At the MACE-MPA-0 (machine-learned potential) level, LaY2Fe2Ni7 in C2, #5 shows a transverse wave speed cT in a polycrystalline solid of 2.544 km s⁻¹ and a ΘD (elastic) of 342.5 K. At the r2SCAN+SOC level, a (001)-oriented surface of LaRhSn2 in Cmcm, #63 (4.6 Å thick film) shows a mean density of states in a window of roughly ±0.2 eV centred on EF of 0.776 states/eV per atom. According to DFT (PBEsol), a neutral V_Rh center in La3Rh2Pt7 in C2/m, #12 (36-site supercell) has a mean density of states in a window of roughly ±0.4 eV centred on EF of 0.726 states/eV per atom. According to HSE06 hybrid DFT, ScCoGa3 in Pm-3m has a mean density of states in a window of roughly ±0.4 eV centred on EF of 0.298 states/eV per atom.